Computed values

formula	space group	system	functional	remark	ω$_{max}$(Γ) [cm⁻¹]
monoclinic La$_4$C$_2$N$_5$	No. 12	-	PET-OMat-S (machine-learned potential)	without LO-TO splitting	1101
trigonal ordered Ta$_{0.5}$Nb$_{0.5}$C	No. 164	fixed TaMoC$_2$ cell	SevenNet-l3i5 (machine-learned potential)	without LO-TO splitting	581
rhombohedral Nb$_2$CN	No. 166	under uniaxial strain of +0.8% in the [0001] direction	PET-MAD-S 1.6 (machine-learned potential)	without LO-TO splitting	610
hcp ruthenium	-	+3% biaxial (10$\bar{1}$0) strain at constant perpendicular cell length	DFT-PBE	without LO-TO splitting	196
trigonal ordered ZnSe$_{0.5}$Te$_{0.5}$	No. 156	at 8 GPa	Stillinger-Weber (force field)	without LO-TO splitting	340
LuGaGe	Imma	-	MACE-MPA-0 (machine-learned potential)	without LO-TO splitting	232
trigonal ordered In$_{0.5}$Ga$_{0.5}$N	No. 156	(0001) in-plane biaxial strain of +1.5%	DFT (LDA)	without LO-TO splitting	651
trigonal PtCuAl	No. 156	-	PET-OMat-S (machine-learned potential)	without LO-TO splitting	333